Ba2Mg4Cu2ZnCd (space group P4mm); PET-OMat-S (machine-learned potential); bulk elastic modulus: 33 GPa
Ga3Pt4ErSr2 (space group P-4m2, #115); SevenNet-l3i5 (machine-learned potential); bulk elastic modulus: 91 GPa
SrCaPt6In4 (space group P6/mmm); HSE06; bulk elastic modulus: 119 GPa
SrLaRu2Pb2 (space group P4mm); PBEsol; bulk elastic modulus: 57 GPa
Na2CdGeS4 (space group Pmn21); PET-MAD-S 1.6 (machine-learned potential); bulk elastic modulus: 37 GPa
Zn5Cd2S4Se3 (space group R3m, #160); PET-MAD-S 1.6 (machine-learned potential); bulk elastic modulus: 63 GPa
HfCu4GeO8 (space group C2/m, #12); SevenNet-l3i5 (machine-learned potential); bulk elastic modulus: 125 GPa
Sc3As2S (space group P-3m1, #164); PBEsol; bulk elastic modulus: 96 GPa
Ta3NiO8 (space group Cm); MACE-MPA-0 (machine-learned potential); bulk elastic modulus: 153 GPa
Cd4Mg3Se7 (space group R3m, #160); PET-MAD-S 1.6 (machine-learned potential); bulk elastic modulus: 48 GPa
HgPbS2 (space group P3m1, #156); WC; bulk elastic modulus: 54 GPa
AuCa2O2I (space group R-3m, #166); PBEsol; bulk elastic modulus: 58 GPa
RbDySe2 (space group R-3m, #166); MACE-MPA-0 (machine-learned potential); bulk elastic modulus: 35 GPa
cadmium gallium oxide (space group P-42m, #111); HSE06; bulk elastic modulus: 101 GPa
Sb4MnSe8 (space group R-3m, #166); PET-OMat-S (machine-learned potential); bulk elastic modulus: 37 GPa
CoPdAs (space group F-43m); PBEsol; bulk elastic modulus: 177 GPa
VMoSiC3 (space group P3m1); PET-MAD-S 1.6 (machine-learned potential); bulk elastic modulus: 212 GPa
Sn7Ge6Si (space group R3m, #160); PET-MAD-S 1.6 (machine-learned potential); bulk elastic modulus: 50 GPa
AgScO2 (space group P63/mmc, #194), cell parameters taken from LuAgO2; PBEsol; bulk elastic modulus: 79 GPa
CoTa7 (space group Im-3m, #229); PET-OMat-S (machine-learned potential); bulk elastic modulus: 190 GPa
Ru2Pt3Ag3 (space group Pmm2); SevenNet-l3i5 (machine-learned potential); bulk elastic modulus: 175 GPa
HgMo3 (space group Pm-3n, #223); HISS; bulk elastic modulus: 259 GPa
Hg2Be4SeTe5 (space group P3m1); r2SCAN; bulk elastic modulus: 52 GPa
Ac2SeH4 (space group R-3m); SevenNet-0 (machine-learned potential); bulk elastic modulus: 77 GPa
TiSiC2 (space group P-4m2, #115); PET-MAD-S 1.6 (machine-learned potential); bulk elastic modulus: 189 GPa
HfZr2Pt4Bi4 (space group I-42m); PET-OMAD-S (machine-learned potential); bulk elastic modulus: 104 GPa
W6AgSe8 (space group R-3), on the lattice of Cr6AgSe8; SevenNet-l3i5 (machine-learned potential); bulk elastic modulus: 99 GPa
MoTi2SiGe5 (space group C2, #5); PET-OMAD-S (machine-learned potential); bulk elastic modulus: 138 GPa
Ga3In3Sb2As4 (space group P3m1, #156); vdW-DF2; bulk elastic modulus: 35 GPa
TiAg2N2 (space group P-3m1, #164); HISS; bulk elastic modulus: 156 GPa
Sc10Sb3P5Te2 (space group Amm2, #38); MACE-MPA-0 (machine-learned potential); bulk elastic modulus: 74 GPa
CsKCdPb (space group Ama2); r2SCAN; bulk elastic modulus: 13 GPa